First-principles data

formula & space group & system & theory & unit cell dimension a [angstrom] & lattice parameter b [angstrom] & unit-cell edge length c [angstrom] & theoretical density [g/cm^3] & mean nearest-neighbour distance [angstrom] & smallest first-neighbour distance of aluminum [angstrom] \\
\hline
AlGa2Sb3 & Imm2, No. 44 & under uniaxial strain of +3% in the [100] direction & GGA-PBE & 4.545 & 13.19 & 6.119 & 4.814 & 2.693 & 2.700 \\